{"formula": "AuAg₂In", "sg": "Fm3̄m", "xc": "PBE", "min. optical phonon freq. at Γ (imag. as negative) [cm⁻¹]": 82.62}
{"formula": "RbKCl₂", "sg": "P4/mmm", "xc": "PW91", "average volume per atom [Å^3/atom]": 35.4}
{"formula": "Sr5MoV4O15", "sg": "C2/m", "xc": "PBE+U", "net spin moment [Bohr magnetons per atom]": 0.24}
{"formula": "NiAuSn6Bi2", "sg": "C2", "case": "-1.5% biaxial strain in the (010) plane", "xc": "PBEsol", "average volume per atom [Å^3/atom]": 24.2}